Computed values

[r2SCAN+rVV10] alpha-cristobalite SiO2 (101) surface, single silanol coverage 4.9 /nm², reaction O-Cu(hfac)* + HCOOH → O-Cu(O2CH)* + Hhfac (co-reactant's ligand exchange; following O-H* + Cu(hfac)2 → O-Cu(hfac)* + Hhfac; the grafted Cu is bonded to one O of the surface), periodic surface cell, 1.63 nm² (remark: the saddle may be that of another motion): change in activation energy on including ZPE, with the adsorbed state as the initial state = 0.00 eV, zero-point correction to E_TS, with the separated reactants as the zero of energy = 0.01 eV
[harmonic transition-state theory on rev-vdW-DF2] Ru(0001) surface step HCOOH(a) → CHOH(a) + O(a) (1.9 MeCp/nm² preadsorbed), cell cross-section 1.59 nm^2 (remark: this method missed its lab check on clean surfaces' barriers; any barrier to entering the layer is left out): decadic logarithm of the reactive sticking coefficient at 300 °C in the absence of blocking by the layer = -3.7
[harmonic transition-state theory on optB88-vdW//rev-vdW-DF2] the reaction CH3CH2I* → C2H5* + I* on Ir(111) precovered with 2.9 PF3 per nm², 1.03 nm² cell (remark: the same calculation in rev-vdW-DF2 missed its lab check on clean surfaces' barriers; any barrier to entering the layer is left out): decadic logarithm of the reactive sticking coefficient at 300 °C in the absence of blocking by the layer = 0.0
[r2SCAN+rVV10] HCOOH on clean β-Si3N4(0001), coverage 0.67 per nm², reacted: split into OH (on Si) and CHO (on N and Si), 1 C-O bond opened (remark: not checked against measurements; the surface is metastable, as it has a lower form; other products may be lower): ΔE_ads, reactive, from the gas phase (exothermic < 0) = -6.02 eV
[RPBE//r2SCAN+rVV10] bare α-Al2O3 surface with (0001) orientation, reaction Si2Cl6 → SiCl3* + SiCl3* (dissociative adsorption; SiCl3 = trichlorosilyl), periodic surface cell, 1.37 nm² (remark: not checked against measurements): energy of adsorption before reaction, with negative values for bound states = 0.32 eV, reaction energy relative to the separated reactants = -1.18 eV
[PBEsol on HSE06 geometries] zinc-blende GaP (space group F-43m), Mg on Ga's site next to Zn on Ga's site, charge -1, spin 1/2, about Cs symmetry, nucleus: Ga with 4 P at 2.32 to 2.37 Å, 2.32 Å from the atom with the most spin, mean of 2 alike (remark: probably depends on the cell's size): atomic spin population (Voronoi partitioning) = 0.003 electrons
[PBEsol on r2SCAN geometries] ruthenium interstitial in amorphous In2O3, charge state 0, averaged over the lowest-energy site in each cell (remark: not checked against measurements; a learned potential made the glass; charge or spin leaves the guest in some cells): E_sol (ref. bulk Ru) = 0.13 eV
[r²SCAN] CoSi (space group P213), free-standing 1.1 nm thick (100) film, 20 atomic layers, both faces Co/Si-terminated and cut 0.87 Å above the next Co/Si layer, with 5.2 Cl atoms/nm² adsorbed in an ordered layer on the top face (remark: magnetic here, unlike the bulk, perhaps spuriously): perpendicular offset Δz of Cl above the highest-lying atom of the film = 1.90 angstrom, shortest Cl(ads)–Si interatomic distance = 2.20 angstrom, shortest Cl(ads)–Co interatomic distance = 2.40 angstrom
[PBEsol on HSE06 geometries] hafnon (hafnium(IV) silicate), Cu on the Hf site (Cu_Hf), charge -2, spin 1/2, about C2v symmetry, nucleus: Cu with 4 O at 2.06 to 2.11 Å, part of the defect and with the most spin (remark: not checked against measurements): ⁶³Cu quadrupole coupling constant C_Q = 110 MHz
[r²SCAN] Cu replacing Al at the coincidence heterointerface of RuAl(110) and the Si-terminated (111) face of 3C-SiC, interfacial solute density of one atom per 1.64 nm², 13:20 surface cells in coincidence at 16.1°, SiC side strained by 0.8% and -1.3% (remark: not checked against measurements; an idealized interface, with no sites tried inside the SiC; the host has moments that may be an artifact): segregation energy at the most stable site, relative to a substitutional site in bulk RuAl (negative = favorable segregation) = -0.91 eV
[HSE] a Ge vacancy near the interface of HfO2/SiO2 on Si0.5Ge0.5(001) strained to Si, 1.7 Å into the Si0.5Ge0.5 from interface 1, the upper (001) face of Si0.5Ge0.5 against SiO2, at a site bonded to 4 Si (remark: one site in one model): spin-only total magnetic moment of the supercell, charge state 0 = 0.00 μ_B, d(Si–Si), shortest across the vacancy in the 0 charge state = 2.87 angstrom
[r²SCAN] 4H-carborundum, vacancy–Si defect pair (Vac_C–Si_C), C(h) and C(k) sites, total magnetization 0 μ_B (q = 0) and 1 μ_B (q = -1) (remark: such values missed their lab check): full width at half maximum of the emission band at 0 K for hole capture at charge -1 = 0.38 eV
[r²SCAN] boron nitride (space group P63mc), wurtzite phase, under uniaxial tensile stress in the [10-10] direction: lowest normal-mode frequency of a small supercell at tensile strain ε = 10% (centre-of-mass translations omitted, negative for an unstable mode) = 9.70 THz
[r2SCAN+rVV10] clean AlN(10-10), C atom (bonded to H, 2 C and Ru; one of 5 alike) of adsorbed RuCp2 (with a ligand detached from its metal), surface concentration Γ = 1.08 nm⁻² (remark: partly dissociated, with a bond stretched by over 18%): r(C-H) = 1.08 angstrom, C–C bond length = 1.43 angstrom, r(C-Ru) = 2.14 angstrom, z − z(top heavy atom of the adsorbate-free surface) = 3.8 angstrom
[ωB97M-V/C-PCM//B3LYP-D4] aqueous cleavage of the Si-B bond of SiH2(OH)-BH3⁻ (a cluster model of boron-doped silicon) by water (helped by NH3), 3 additional explicit water molecules, 1 M etchant, direct pathway without adduct formation (remark: this method missed its lab check): activation free energy at 25 °C (largest rise from the reactants or any earlier minimum) = 146.9 kJ/mol, per-bond log10 TST rate (rate in s⁻¹) for 1 M etchant at T = 25 °C = -12.9
[transition-state theory on rev-vdW-DF2//r2SCAN+rVV10] monoclinic HfO2(-111) with hydroxyl coverages of 2.3 OH/nm² (terminal) and 2.3 OH/nm² (bridging), reaction O-H* + O-Zr(OH)3* → (O)2Zr(OH)2* + H2O (condensation; following O-H* + ZrCl4 → O-ZrCl3* + HCl and then O-ZrCl3* + H2O → O-ZrCl2(OH)* + HCl and then O-ZrCl2(OH)* + H2O → O-ZrCl(OH)2* + HCl and then O-ZrCl(OH)2* + H2O → O-Zr(OH)3* + HCl; the grafted Zr is bonded to two O and one OH of the surface), periodic surface cell, 1.31 nm² (remark: not checked against measurements; the products lie above the transition state): common logarithm of the reaction rate constant over the barrier (s⁻¹) at T = 100 °C = 1.1, common logarithm of the reaction rate constant over the barrier (s⁻¹) at T = 200 °C = 3.3, common logarithm of the reaction rate constant over the barrier (s⁻¹) at T = 300 °C = 4.7, common logarithm of the reaction rate constant over the barrier (s⁻¹) at T = 400 °C = 5.7
[HSE] wurtzite GaN (space group P63mc), As on N's site next to As on N's site, net spin 0 μB at charge +2 and 1 μB at charge +1: E(+/2+) - E_VBM = 1.15 eV, E_CBM - E(+/2+) = 2.07 eV
[CCSD(T)//ωB97X-D3(BJ)] the gas-phase dissociation Mg(OAc)2 → Mg(OAc) + OAc (remark: not checked against measurements): energy required to break the bond at T = 0 K = 5.69 eV
[r²SCAN] amorphous Ga-Zn oxide (Ga:Zn = 2:1), Ga atom (bonded to 4 O; 3.75 Å from the defect) at an O vacancy (charge +2; the missing O was bonded to 2 Ga and 1 Zn; nearest metals Zn at 2.4 Å, Ga at 2.5 Å, Ga at 2.8 Å, Ga at 2.9 Å and Zn at 3.3 Å) (remark: not checked against measurements; a learned potential made the glass; without the cell's charged background, about 0.2 eV higher per unit of positive charge; with the core hole its sign may differ): initial-state Ga 1s core-level binding energy shift relative to the Ga average in the defect-free film = -0.11 eV, initial-state Ga 1s core-level binding energy shift relative to the same atom in the defect-free structure = 0.05 eV
[r2SCAN with semicore states] amorphous In-Ga-Zn oxide (In:Ga:Zn = 4:1:1), O atom (bonded to 3 In at 2.12 to 2.20 Å), defect-free, quenched sample 5 (remark: such values missed their lab check; a learned potential made the glass): C_Q (e²qQ/h) of ¹⁷O = 3.25 MHz
[r²SCAN] amorphous In-Ga oxide (In:Ga = 1:5), Ga atom (bonded to 5 O; 3.25 Å from the defect) at interstitial H (charge -1; as H on metal; nearest metals Ga at 1.6 Å, In at 2.3 Å, Ga at 3.0 Å, In at 3.1 Å and Ga at 3.2 Å) (remark: not checked against measurements; a learned potential made the glass; usually not the lowest form at this charge; without the cell's charged background, about 0.2 eV higher per unit of positive charge; with the core hole its sign may differ): initial-state Ga 1s core-level binding energy shift relative to the Ga average in the defect-free film = -0.18 eV, initial-state Ga 1s core-level binding energy shift relative to the same atom in the defect-free structure = -0.05 eV
[PBE0-D3(BJ)//ωB97X-D3(BJ)] GeCl3 + GeH3Cl abstraction channel of the gas-phase GeCl4 + GeH3 reaction (remark: the same calculation in ωB97M-V missed its lab check on activation energies): ΔH‡(298 K) relative to separated reactants on the doublet surface = 11.5 kJ/mol
[r2SCAN-D4/SMD//B3LYP-D4] reaction HF + SnF3(OSi(OH)3) → Si(OH)4 + SnF4 in aqueous solution, in pure water, 1 M undissociated molecules, continuum solvation only (remark: checked against only a few measurements; the continuum hydrates HF too weakly): G(products) − G(reactants) at 25 °C = -16.4 kJ/mol
[one-shot HSE06 on r2SCAN+rVV10 orbitals and geometries] Pca2_1 ZrO2 (011) slab in vacuum (8 cation layers), polar axis: c, adsorbed H2O: 2 per face, cell area: 38 Å² (remark: not checked against measurements; the bare film is only metastable; it may have no barrier to the lower form; sensitive to the arrangement of H; only metastable): change in ionization potential relative to the bare film (from the bulk VBM, averaged over both surfaces) = -0.30 eV
[DD-PBE0 on HSE06 geometries] hafnium zirconate (space group Pc), H–W defect pair (H_i–W_Hf), polar orthorhombic phase, Hf and Zr in alternate (001) planes, charge 0, spin 1/2, about C1 symmetry, nucleus: W with 1 H at 1.65 Å and 7 O at 2.05 to 2.22 Å, part of the defect and with the most spin (remark: transition-metal guests' couplings missed their lab check; much of the isotropic part may be the PAW potential's error; the PAW potential made test molecules' isotropic parts too large; the orbital term is left out, and may be large; the isotropic part lacks core polarization): isotropic hyperfine parameter a for ¹⁸³W = -231 MHz
[HISS] F on O's site in amorphous In-Ga-Zn oxide (In:Ga:Zn = 1:3:2), at an O site originally bonded to Ga at 1.87 Å, In at 2.07 Å, In at 2.07 Å (remark: a learned potential made the glass; not checked against measurements; one site in one model): Fermi level, counted upwards from the conduction band minimum, at which the ion takes two electrons and parts into a neutral O vacancy and a distant ion (charge +1) = -0.17 eV
[PBEsol ΔSCF on r2SCAN geometries] CuAu-I ordered InGaAs2 (space group P-4m2), vacancy–Te defect pair (Vac_Ga–Te_As), In and Ga in alternate (001) planes (the real alloy is mostly random), charge -2, atom: Te with 1 Ga at 2.65 Å and 2 In at 2.80 Å, part of the defect (remark: such values missed their lab check, which had only other elements; one k-point can split like atoms by about 0.3 eV): Te 3d BE shift referenced to the tellurium-on-arsenic defect with charge +1 = -0.96 eV
[PBEsol on r2SCAN geometries] monoclinic-phase HfO2(010) capacitor with Mo(110) electrodes and 5.6 excess O atoms per nm², interstitial H (3.3 Å into the electrode from the electrode's outer plane; nearest its centre are H at 0.0 Å, Mo at 1.8 Å and Mo at 1.8 Å) in a stack (remark: atoms' shifts narrowly missed their lab check; one small model of the interface): defect-induced initial-state Mo 3d binding-energy shift averaged over 3 atoms 3.5 Å from the defect center = 0.02 eV, initial-state shift in the 3d binding energy of one molybdenum atom caused by the defect centered 3.6 Å away = 0.02 eV, defect-induced initial-state Mo 3d binding-energy shift averaged over 3 atoms 3.7 Å from the defect center = 0.02 eV, initial-state shift in the 3d binding energy of one molybdenum atom caused by the defect centered 3.8 Å away = 0.00 eV
[r2SCAN with semicore states] amorphous oxide of In and Zn in the atomic ratio 5:1, O atom (bonded to 2 In and 1 Zn at 1.89 to 2.15 Å), quenched sample no. 7, free of defects (remark: such values missed their lab check; a learned potential made the glass): C_Q (e²qQ/h) of ¹⁷O = 5.45 MHz
[rev-vdW-DF2] the reaction H2O* → OH* + H* on Rh(211) precovered with 1.7 hfac per nm², 1.78 nm² cell, hfac: hexafluoroacetylacetonate (remark: the layer has a lower arrangement that the search missed; counts from the reactant's rearranged layer; the search may have missed a lower arrangement of the layer): O–H distance in the transition state, breaking bond = 1.57 angstrom, imaginary frequency of the transition state (magnitude, rigid slab) = 697 1/cm, q_Bader(ads) at the TS = -0.20 e, ZPE correction to E_a,fwd = -0.21 eV
[HSE06-D3//r2SCAN+rVV10] SiH2(NHtBu)2 adsorbed on Si(110), with one H on each top Si atom, undissociated, 0.60 molecules/nm² (remark: not checked against measurements): ΔE_ads (negative means binding) = -0.63 eV
[HSE] hexagonal lanthanum(III) oxide, Ni on the La site (Ni_La), overall spin moment 2 μB when the defect charge is -1, 1 μB when it is -2, metastable arrangement when it is -1 (remark: it has rearranged away from the named sites; such barriers missed their lab check, and real ones can be far lower): height of the crossing point above the initial-state minimum in the configuration coordinate diagram, electron capture at q = -1 = 0.14 eV, Marcus electron-capture barrier, q = -1 = 0.13 eV